- Mg$_{6}$LaIn$_{2}$ in P4/mmm, Ga-on-In substitution, on 1 of 8 sublattice sites: DFT-r2SCAN density of states within about 0.4 eV of the Fermi level 0.371 states/eV per atom
- Mg4Rh2SnGe in P-6m2: HISS density of states within about 0.2 eV of the Fermi level 0.272 states/eV per atom
- Ca$_{2}$In$_{2}$Bi$_{3}$, thin (001)-oriented layer, ~10 Å slab cut parallel to {0001} of the hexagonal parent structure, with Tl occupying the outermost In sites: DFT (LDA) density of states within about 0.2 eV of the Fermi level 0.371 states/eV per atom
- ScAsSe in Pnma, (001)-oriented surface, 13.6-Å-thick slab: DFT-HSE06 calculated smallest direct gap 1.125 eV
- BaLa$_{2}$Zn$_{3}$ in P4/mmm, neutral Zn-on-La antisite defect, 24-site supercell: HISS density of states within about 0.4 eV of the Fermi level 0.695 states/eV per atom
- VMo5Ge2 in P-4m2, neutral Ge-on-Mo antisite (next to 2 V), 32-atom cell, from the pure elements: DFT-HSE06 (remark: doubtful: it includes the strain energy of another functional's geometry) formation energy 1.85 eV
- Ca2AgCu2 in C2/c, (010) surface, 5.6 Å film: PET-MAD-S 1.6 (machine-learned potential) surface energy 0.84 J/m²
- TaNbMoMn in P4mm, Cr substituting for Mn, 1 in 8: SevenNet-l3i5 (machine-learned potential) substitution energy 0.42 eV
- Zr$_{4}$VCN$_{4}$ in P1, neutral Zr vacancy defect (site 1 of 4), 30-site supercell: DFT-HSE06 density of states within about 0.4 eV of the Fermi level 0.244 states/eV per atom
- NbSi$_{4}$C$_{5}$ in P3m1, neutral interstitial Li, 70-site supercell: DFT-PBEsol density of states within about 0.4 eV of the Fermi level 0.210 states/eV per atom
- ordered Cd$_{0.2}$Hg$_{0.8}$S$_{0.2}$Se$_{0.8}$ in Imm2: DFT-HSE06 calculated smallest direct gap 0.197 eV
- ordered Mg$_{0.25}$Cd$_{0.25}$Zn$_{0.5}$Se in I$\bar{4}$2m, Ag-on-Mg substitution, on 1 of 5 sublattice sites: DFT-r2SCAN substitution energy 3.46 eV